Computed values

| Crystal | System | Method | Remark | Result |
|---|---|---|---|---|
| melt-quenched amorphous InGaZnO4 (quench rate 270 K/ps) | O atom (bonded to 1 Ga and 2 Zn; 3.10 Å from the defect) at an O vacancy holding one H (charge +1; as H on metal; the missing O was bonded to 2 In and 2 Zn; nearest metals Zn at 2.0 Å, Zn at 2.0 Å, In at 2.1 Å, Zn at 3.2 Å and Ga at 3.3 Å) | LAK on r2SCAN geometries | such values missed their lab check; a learned potential made the glass; includes a lasting rearrangement of the glass | ¹⁷O C_Q 5.24 MHz |
| surface reaction cyclo[CH2CHCHCHCHCH](ads) → C6H6(ads) + H(ads) on Ru(10-15) | - | harmonic transition-state theory on rev-vdW-DF2 | this method missed its lab check on barriers | 200 °C forward rate constant, log10(k/s⁻¹) 10.6; 300 °C forward rate constant, log10(k/s⁻¹) 10.9; 400 °C forward rate constant, log10(k/s⁻¹) 11.2; base-10 logarithm of the per-site reverse rate constant in s⁻¹ at 300 °C and unit coverages 4.6 |